We ran r²SCAN on Y6NiAl2 (P-62m) and found that its elastic constant (C11) is 92.7 GPa, its elastic constant (C12) is 41.8 GPa, its elastic constant (C13) is 38.8 GPa, its elastic constant (C33) is 88.5 GPa and its elastic constant (C44) is 39.9 GPa. We ran r2SCAN+rVV10 on Cr2S6Ta (C2/m) and found that its elastic constant (C46) is 15.5 GPa. We ran r²SCAN on BaBiCaLaO6 (P-1) and found that its elastic constant (C24) is -9.4 GPa, its elastic constant (C25) is -4.1 GPa, its elastic constant (C26) is 4.7 GPa, its elastic constant (C34) is -9.7 GPa, its elastic constant (C35) is 0.1 GPa and its elastic constant (C36) is 9.9 GPa. When AuKO2 (Cmcm) is calculated with r²SCAN, the elastic constant (C44) is 23.6 GPa, the elastic constant (C55) is 7.3 GPa and the elastic constant (C66) is 7.1 GPa. When Tm3Ir (Pnma) is calculated with r²SCAN, the elastic constant (C44) is 19.3 GPa, the elastic constant (C55) is 37.4 GPa and the elastic constant (C66) is 41.5 GPa. When InLa4Ni (P2_1/m) is calculated with r²SCAN, the elastic constant (C44) is 5.0 GPa, the elastic constant (C55) is 13.3 GPa, the elastic constant (C66) is 11.4 GPa, the elastic constant (C15) is -3.3 GPa, the elastic constant (C25) is -3.0 GPa and the elastic constant (C35) is -1.7 GPa. We ran r²SCAN on Al2Mg3Zn7 (R-3m) and found that its elastic constant (C11) is 118 GPa, its elastic constant (C12) is 56.2 GPa, its elastic constant (C13) is 48.1 GPa, its elastic constant (C33) is 129 GPa, its elastic constant (C44) is 24.9 GPa and its elastic constant (C14) is 6.4 GPa. We ran r²SCAN on Au2Ge4Sr3 (C2/m) and found that its elastic constant (C46) is -5.9 GPa. When beta-tridymite O2Si (P6_3/mmc) is calculated with r²SCAN, the elastic constant (C11) is 242 GPa, the elastic constant (C12) is 132 GPa, the elastic constant (C13) is 99.8 GPa, the elastic constant (C33) is 272 GPa and the elastic constant (C44) is 49.1 GPa. We ran r²SCAN on Ni5Cu3Zn3 (P1) and found that its elastic constant (C11) is 288 GPa, its elastic constant (C12) is 118 GPa, its elastic constant (C13) is 121 GPa, its elastic constant (C22) is 258 GPa, its elastic constant (C23) is 142 GPa and its elastic constant (C33) is 258 GPa. When Ca2AgSi3 (Fddd) is calculated with r²SCAN, the elastic constant (C11) is 187 GPa, the elastic constant (C12) is 50.3 GPa, the elastic constant (C13) is 23.0 GPa, the elastic constant (C22) is 188 GPa, the elastic constant (C23) is 22.4 GPa and the elastic constant (C33) is 91.0 GPa. We ran r²SCAN on Sc6SbAs3S2 (C2/m) and found that its elastic constant (C44) is 82.3 GPa, its elastic constant (C55) is 53.5 GPa, its elastic constant (C66) is 49.4 GPa, its elastic constant (C15) is 17.2 GPa, its elastic constant (C25) is -7.0 GPa and its elastic constant (C35) is -6.4 GPa. We ran r2SCAN+rVV10 on AgBa8O2 (C2/c) and found that its elastic constant (C46) is 0.6 GPa. When In2(N2H6)F8·2H2O (P-1) is calculated with r2SCAN+rVV10, the elastic constant (C24) is -5.9 GPa, the elastic constant (C25) is -6.4 GPa, the elastic constant (C26) is -16.7 GPa, the elastic constant (C34) is 6.1 GPa, the elastic constant (C35) is -5.1 GPa and the elastic constant (C36) is -9.8 GPa. When In6LaY2 (P6/mmm) is calculated with r²SCAN, the elastic constant (C11) is 96.9 GPa, the elastic constant (C12) is 50.5 GPa, the elastic constant (C13) is 47.2 GPa, the elastic constant (C33) is 74.8 GPa and the elastic constant (C44) is 51.0 GPa. When Al3Ca2InIr2 (Cm) is calculated with r²SCAN, the elastic constant (C44) is 68.5 GPa, the elastic constant (C55) is 35.0 GPa, the elastic constant (C66) is 33.3 GPa, the elastic constant (C15) is -4.9 GPa, the elastic constant (C25) is 4.9 GPa and the elastic constant (C35) is 5.4 GPa. We ran r²SCAN on AuCu3-type NdPt3 and found that its elastic constant (C11) is 232 GPa, its elastic constant (C12) is 138 GPa and its elastic constant (C44) is 76.9 GPa. When Ca4Li2O13Si4 (P-1) is calculated with r²SCAN, the elastic constant (C24) is -0.4 GPa, the elastic constant (C25) is 1.8 GPa, the elastic constant (C26) is 1.9 GPa, the elastic constant (C34) is -14.4 GPa, the elastic constant (C35) is 0.0 GPa and the elastic constant (C36) is 1.7 GPa. We ran r²SCAN on Ba6Ga3O (P2_1) and found that its elastic constant (C46) is -1.6 GPa. When CaMgZn (P-62m) is calculated with r²SCAN, the elastic constant (C11) is 59.9 GPa, the elastic constant (C12) is 21.4 GPa, the elastic constant (C13) is 34.2 GPa, the elastic constant (C33) is 44.1 GPa and the elastic constant (C44) is 31.3 GPa. When Ga2O12RuSr6 (C2/m) is calculated with r²SCAN, the elastic constant (C44) is 66.0 GPa, the elastic constant (C55) is 66.7 GPa, the elastic constant (C66) is 64.9 GPa, the elastic constant (C15) is -0.2 GPa, the elastic constant (C25) is 0.4 GPa and the elastic constant (C35) is 0.4 GPa. We ran r²SCAN on CF2La6N3 (C2/m) and found that its elastic constant (C44) is 61.2 GPa, its elastic constant (C55) is 62.7 GPa, its elastic constant (C66) is 50.1 GPa, its elastic constant (C15) is -13.6 GPa, its elastic constant (C25) is 15.2 GPa and its elastic constant (C35) is 0.8 GPa. When RbSb (P2_1/c) is calculated with r2SCAN+rVV10, the elastic constant (C11) is 25.8 GPa, the elastic constant (C12) is 9.4 GPa, the elastic constant (C13) is 9.9 GPa, the elastic constant (C22) is 32.2 GPa, the elastic constant (C23) is 10.8 GPa and the elastic constant (C33) is 29.9 GPa. When La2NNiSn (P2_1/m) is calculated with r²SCAN, the elastic constant (C46) is -3.2 GPa.